Simulation summary

r2SCAN+U gives CuNi2CrO6 [P1] a crystallographic density Dx of 5.14 g/cm3, a decomposition energy ΔEd (compound minus competing phases) of 41 meV atom⁻¹ and a DOS at the Fermi level of 0.08 per eV per atom.
DFT (r2SCAN) predicts that Zr2W2Mn3 [P6/mmm] has a crystallographic density Dx of 10.47 g/cm3, a decomposition energy ΔEd (compound minus competing phases) of 119 meV atom⁻¹, a cohesion energy of 5.31 eV/atom and a DOS at the Fermi level of 0.80 per eV per atom.